Compound  Space group  Functional  Growth of the moments for 1% more volume [%]
Fe3Rh4In  Im-3m  DFT (r2SCAN)  0.24